{"formula": "Ge2O≡Si• center near the interface of HfO2/SiO2 with Si0.75Ge0.25(001) coherently strained to Si", "case": "0.4 Å into the Si0.75Ge0.25 from interface 4, the lower (001) face of Si0.75Ge0.25 against SiO2, total charge 0, reaction: among the atoms of Si-H + HCl, a step that breaks Si-H, O-H and Hf-Cl and forms Si-Cl and H-H", "xc": "r2SCAN+rVV10", "remark": "one path at one site in one model; a more direct path may be much lower; the products have a lower arrangement; not checked against measurements", "barrier height for the reverse reaction [eV]": 0.92}
{"formula": "Si4O5N2 on (001) silicon", "case": "Si dangling bond (backed by three Si, a centre of the Pb family) near the interface, 0.9 Å into the Si from interface 1, total charge 0, reaction: Si-H + HF → Si-F + H2", "xc": "HSE06", "remark": "one path at one site in one model; not checked against measurements", "barrier height for the reverse reaction [eV]": 1.96}
{"formula": "V_O near the a-HfO2/a-In3GaZn2O8 interface", "case": "6.3 Å into the amorphous In3GaZn2O8 from interface 2, total charge +2, reaction: H in the O vacancy + H on a nearby anion → the vacancy + H2", "xc": "HISS", "remark": "one path at one site in one model; an end point may not be fully relaxed; the end is hardly a minimum; the products have a lower arrangement; not checked against measurements", "barrier height for the reverse reaction [eV]": 0.02, "ΔE_rxn [eV]": 1.45}
{"formula": "α-cristobalite SiO2(101) with 4.9 single silanols per nm²", "case": "reaction O-Hf(NEt2)3* → O-Hf(NEt2)(NEtCHMe)* + HNEt2 (hydrogen transfer between ligands; following O-H* + Hf(NEt2)4 → O-Hf(NEt2)3* + HNEt2; the grafted Hf is bonded to one O and one OH of the surface), 1.63 nm² cell", "xc": "RPBE//r2SCAN+rVV10", "remark": "not checked against measurements; other bonds change too", "barrier for the back reaction of the adsorbed products [eV]": 0.64, "overall kinetic barrier for reaction and desorption (largest cumulative climb between any state and a later one) [eV]": 1.51}
{"formula": "near-interface Si dangling bond with two C and one N back-bonds at nitrided SiO2 on 4H-SiC(11-20)", "case": "0.6 Å into the 4H-SiC from interface 2, total charge 0, reaction: Si• + H2 → Si-H + H", "xc": "r2SCAN+rVV10", "remark": "one path at one site in one model; the end was held apart, and is no minimum; a doubtful saddle; no saddle lies above both ends; the same calculation in HSE06 missed its lab check", "barrier height for the reverse reaction [eV]": 0.00}
{"formula": "aminated monoclinic HfO2(001), with 3.8 bridging NH2 and 3.8 bridging OH per nm²", "case": "etch step *Hf + *OH + HI(g) → *Hf-I + H2O(g) (HI turning OH into H2O), 1.06 nm² surface cell", "xc": "r2SCAN+rVV10", "remark": "not checked against measurements; other bonds change too; the surface is metastable, as it has a lower form", "E_TS − E_products(ads) [eV]": 1.29, "overall barrier height with desorption, max(E_j − E_i) for state j after state i [eV]": 2.40}
{"formula": "SiO2 on Si(001), model 2", "case": "Si dangling bond (backed by three Si, a centre of the Pb family) near the interface, 1.2 Å into the Si from interface 2, total charge 0, reaction: Si-H + H′2 → Si-H′ + HH′", "xc": "HISS", "remark": "one path at one site in one model; the same calculation in HSE06 missed its lab check", "barrier height for the reverse reaction [eV]": 2.73}
{"formula": "N dangling bond bonded to three Ga in the Al2O3/GaN(0001) interfacial region", "case": "1.1 Å into the GaN from interface 2, the N face, (000-1), of GaN against Al2O3, total charge +1, reaction: among the atoms of N-H + H on an anion, a step that breaks N-H and O-H and forms N-H, Al-O and O-H", "xc": "HSE06", "remark": "one path at one site in one model; a more direct path may be much lower; not checked against measurements", "barrier height for the reverse reaction [eV]": 1.84}
{"formula": "a Ga dangling bond (backed by three N) near the interface of SiO2 on the polar faces of Al0.25Ga0.75N", "case": "0.6 Å into the Al0.25Ga0.75N from interface 1, the metal face, (0001), of Al0.25Ga0.75N against SiO2, total charge 0, reaction: Ga• + H2O → Ga-OH + H", "xc": "r2SCAN", "remark": "one path at one site in one model; the released atom ends up bonded, not free; may include a change elsewhere in the stack; the products have a lower arrangement; not checked against measurements", "barrier height for the reverse reaction [eV]": 0.04}
{"formula": "dimer-reconstructed Si(100)-(2×1) surface with each dimer atom capped by one H", "case": "etch step (*Si)2(*SiH)SiH + H2O2(g) → (*Si)2SiH(OH) + *SiH(OH) (H2O2 breaking the Si-Si dimer bond), 1.18 nm² surface cell", "xc": "HSE06-D3(BJ)//r2SCAN+rVV10", "remark": "r2SCAN+rVV10 missed its lab check on barriers; a higher saddle may lie on the way; a lower path may exist; other bonds change too; the etchant has already bound at the start; the saddle covers only part of the step; the saddle may be that of another motion", "energy barrier for the back reaction [eV]": 5.99}
{"formula": "a Ge dangling bond (backed by two Si and one Ge) near the interface of SiO2 on relaxed Si0.5Ge0.5(001)", "case": "0.9 Å into the Si0.5Ge0.5 from interface 1, total charge 0, reaction: Ge• + HF → Ge-F + H", "xc": "LC-ωPBE", "remark": "one path at one site in one model; the released atom ends up bonded, not free; the products have a lower arrangement; not checked against measurements", "barrier height for the reverse reaction [eV]": 1.17, "ΔE_rxn [eV]": 0.45}
{"formula": "As DB (AsGaIn back-bonded) near Al2O3/In0.5Ga0.5As(001) with As termination", "case": "1.3 Å into the In0.5Ga0.5As from interface 1, the upper As-terminated (001) face of In0.5Ga0.5As against Al2O3, total charge 0, reaction: As-H + H2O → As-OH + H2", "xc": "RPBE", "remark": "one path at one site in one model; an end point may not be fully relaxed; more than one step, with one saddle converged; the path dips below its end; not checked against measurements", "barrier height for the reverse reaction [eV]": 1.25}
{"formula": "germanium dangling bond with two Ge neighbors and one O neighbor, near the interface between Ge(001) and HfO2", "case": "0.4 Å into the Ge from interface 2, the lower (001) face of Ge against HfO2, total charge +1, reaction: Ge-H + H on an anion → bare Ge + H2", "xc": "r2SCAN", "remark": "one path at one site in one model; the end is hardly a minimum; the end differs between HSE06 and r2SCAN; not checked against measurements", "barrier height for the reverse reaction [eV]": 0.01, "ΔE_rxn [eV]": 3.02}
{"formula": "amorphous InGaZnO4 with 6.9 OH per nm²", "case": "reaction O-H* + O-SiMe2(NMe2)* → (O)2SiMe2* + HNMe2 (later ligand exchange; following O-H* + SiMe2(NMe2)2 → O-SiMe2(NMe2)* + HNMe2; the grafted Si is bonded to one O of the surface), 1.16 nm² cell", "xc": "ωB97M-V//r2SCAN+rVV10", "remark": "r2SCAN+rVV10 missed its lab check on barriers; a higher saddle may lie on the way; may be largely strain; one patch of a glass that a learned potential made; other bonds change too; the saddle covers only part of the step", "barrier for the back reaction of the adsorbed products [eV]": 0.31, "overall kinetic barrier for reaction and desorption (largest cumulative climb between any state and a later one) [eV]": 1.17}
{"formula": "unsaturated bond on a Ga atom bonded to three N atoms, close to the interface of SiO2 on the polar faces of GaN", "case": "0.7 Å into the GaN from interface 1, the Ga face, (0001), of GaN against SiO2, total charge 0, reaction: among the atoms of Ga• + HF, a step that breaks Ga-O, Ga-F, Ga-O and O-H and forms Ga-F and H-H", "xc": "r2SCAN+rVV10", "remark": "one path at one site in one model; a more direct path may be much lower; may include a change elsewhere in the stack; more than one step, with one saddle converged; not checked against measurements", "barrier height for the reverse reaction [eV]": 0.87}
{"formula": "Re(0001) with a terrace F density of 3.8 per nm²", "case": "etch step *ReF2 + *F → ReF3(g) (the Re is an adatom, and takes F from the terrace), 1.05 nm² surface cell", "xc": "rev-vdW-DF2//r2SCAN+rVV10", "remark": "not checked against measurements; a structure isn't fully relaxed", "E_TS − E_products(ads) [eV]": 0.51}
{"formula": "a Si dangling bond (backed by three Si) near the interface of Si2N2O on Si(001)", "case": "1.0 Å into the Si from interface 2, total charge +1, reaction: Si-H + H in a bond of the channel → bare Si + H2", "xc": "HISS", "remark": "one path at one site in one model; the H2 is bound to the site; the same calculation in HSE06 missed its lab check", "barrier height for the reverse reaction [eV]": 0.37}
{"formula": "otherwise H-terminated Si(001)-(2×1)", "case": "reaction Si2H6(g) → SiH3* + SiH3* (dissociative adsorption; SiH3 goes to the As atom and SiH3 to the Si atom) at the two atoms of one dimer (bare Si and bare As), 2.36 nm² surface cell", "xc": "HSE06-D3(BJ)//r2SCAN+rVV10", "remark": "r2SCAN+rVV10 missed its lab check on barriers; its electronic state is in doubt", "activation energy for the back reaction [eV]": 0.80}
{"formula": "an O vacancy near the interface of amorphous Al2O3 on amorphous InGa3Zn2O8", "case": "2.6 Å into the amorphous InGa3Zn2O8 from interface 1, total charge +1, reaction: H in the O vacancy → the vacancy + H on a nearby anion", "xc": "HISS", "remark": "one path at one site in one model; the products have a lower arrangement; not checked against measurements", "barrier height for the reverse reaction [eV]": 0.94, "ΔE_rxn [eV]": 0.22}
{"formula": "a-AlOF", "case": "ligand transfer F* + Hacac → acac* + HF, which hands acac to a top Al atom (originally bonded to 4 F and 2 O), 1.39 nm² surface cell", "xc": "r2SCAN+rVV10", "remark": "this method missed its lab check on barriers; a higher saddle may lie on the way; a lower path may exist; one site of one small amorphous model; other bonds change too; the barrier may be largely the molecule's release from another site; the starting site has a lower form", "E_TS − E_products(ads) [eV]": 0.13}
{"formula": "V_O near the a-Al2O3/a-In3GaZn2O8 interface", "case": "6.7 Å into the amorphous In3GaZn2O8 from interface 2, total charge +2, reaction: H in the O vacancy + H on a nearby anion → the vacancy + H2", "xc": "r2SCAN", "remark": "one path at one site in one model; the end differs between HSE06 and r2SCAN; not checked against measurements", "barrier height for the reverse reaction [eV]": 0.68, "ΔE_rxn [eV]": 0.20}
{"formula": "otherwise H-terminated Si(001)-(2×1)", "case": "reaction SnH3* + H* → SnH2* + H2(g) (elimination from an adsorbed fragment; the group's H leaves with the other site's H) at the two atoms of one dimer (Ge-SnH3 and Ge-H), 2.36 nm² supercell", "xc": "HSE06-D3(BJ)//r2SCAN+rVV10 with a CCSD(T) cluster correction", "remark": "not checked against measurements; the path's product lies well above the lowest", "transition-state energy relative to the adsorbed products [eV]": 0.12, "overall kinetic barrier (largest E_later − E_earlier over all pairs of states, counting desorption) [eV]": 1.88}
{"formula": "(0001) surface of β-Si3N4 terminated by F (6.0 nm⁻²) and NH (6.0 nm⁻²)", "case": "etch step (*N)2SiF2 + HF(g) → (*N)SiF3 + *NH (HF breaking the Si-N back bond; once the site has reacted with 1 HF; the site also has a dative bond to *NH2), 1.50 nm² surface cell", "xc": "HSE06-D3(BJ)//r2SCAN+rVV10 with a ωB97M-V cluster correction", "remark": "r2SCAN+rVV10 missed its lab check on barriers; other bonds change too", "energy barrier for the reverse reaction [eV]": 2.30}
{"formula": "H-terminated Ge(110) (one H per surface Ge atom)", "case": "etch step (*Ge)(*GeH)2GeH + HCl(g) → (*Ge)(*GeH)2GeCl + H2(g) (HCl replacing H), 1.36 nm² surface cell", "xc": "HSE06-D3(BJ)//r2SCAN+rVV10 with a ωB97M-V cluster correction", "remark": "r2SCAN+rVV10 missed its lab check on barriers; a state may be no true minimum", "transition-state energy relative to the adsorbed products [eV]": 2.09}
{"formula": "a Si dangling bond (backed by three O) near the interface of SiO2 on Si0.75Ge0.25(110) strained to Si", "case": "4.3 Å into the amorphous SiO2 from interface 2, total charge 0, reaction: Si• + H2 → Si-H + H", "xc": "RPBE", "remark": "one path at one site in one model; the products have a lower arrangement; no saddle lies above both ends; the same calculation in HSE06 missed its lab check", "barrier height for the reverse reaction [eV]": 0.00}
{"formula": "near-interface Ga dangling bond with three N back-bonds at Al2O3/Al0.25Ga0.75N(0001)", "case": "0.9 Å into the Al0.25Ga0.75N from interface 1, the Ga face, (0001), of Al0.25Ga0.75N against Al2O3, total charge 0, reaction: Ga• + NH3 → Ga-NH2 + H", "xc": "HSE06", "remark": "one path at one site in one model; the released atom ends up bonded, not free; not checked against measurements", "barrier height for the reverse reaction [eV]": 0.40}
{"formula": "V_O near the a-HfO2/a-InGaZnO4 interface", "case": "0.7 Å into the amorphous HfO2 from interface 2, total charge +2, reaction: H in the O vacancy + H on a nearby anion → the vacancy + H2", "xc": "HSE06", "remark": "one path at one site in one model; not checked against measurements", "barrier height for the reverse reaction [eV]": 0.31}
{"formula": "an N dangling bond (backed by two Si and one Al) near the interface of Si3N4 on the polar faces of Al0.25Ga0.75N", "case": "1.2 Å into the amorphous Si3N4 from interface 1, the metal face, (0001), of Al0.25Ga0.75N against Si3N4, total charge 0, reaction: N-H + H′2 → N-H′ + HH′", "xc": "r2SCAN+rVV10", "remark": "one path at one site in one model; an end point may not be fully relaxed; more than one step, with one saddle converged; the path dips below its end; not checked against measurements", "barrier height for the reverse reaction [eV]": 1.21}
{"formula": "an O vacancy near the interface of orthorhombic HfO2(100) on amorphous SiO2", "case": "0.7 Å into the orthorhombic HfO2 from interface 1, total charge 0, reaction: among the atoms of the O vacancy + H2, a step that breaks O-Si and forms Hf-O and Hf-H", "xc": "HSE06", "remark": "one path at one site in one model; a more direct path may be much lower; a doubtful saddle; no saddle lies above both ends; not checked against measurements", "barrier height for the reverse reaction [eV]": 1.16}
{"formula": "hydroxylated (-111) surface of monoclinic ZrO2, bearing 4.5 bridging OH groups per square nanometre", "case": "reaction O-H* + SiH2(NEt2)2 → O-SiH2(NEt2)* + HNEt2 (first ligand exchange), 1.33 nm² surface cell", "xc": "RPBE//r2SCAN+rVV10", "remark": "r2SCAN+rVV10 missed its lab check on barriers; a higher saddle may lie on the way; the by-product is still bonded", "barrier for the back reaction of the adsorbed products [eV]": 0.09}
{"formula": "AlN(0001), with NH2 on three in four of the top Al atoms and NH3 on the rest", "case": "etch step *Al + *NH2 + HI(g) → *Al-I + NH3(g) (HI turning NH2 into NH3), 1.00 nm² cell", "xc": "HSE06-D3(BJ)//r2SCAN+rVV10", "remark": "not checked against measurements; a higher saddle may lie on the way; the polar slab has an unscreened field; the saddle covers only a later part of the step; the saddle covers only part of the step; the saddle may be that of another motion", "transition-state energy relative to the adsorbed products [eV]": 0.37}
{"formula": "bare anatase TiO2(001)", "case": "etch step CF4(g) → CF3 (on 1 O and 1 Ti) + F (on 1 Ti) (CF4 breaking its C-F bond), 1.28 nm² cell", "xc": "rev-vdW-DF2//r2SCAN+rVV10", "remark": "not checked against measurements; a higher saddle may lie on the way; the saddle covers only a later part of the step; the saddle covers only part of the step", "energy barrier for the back reaction [eV]": 3.77}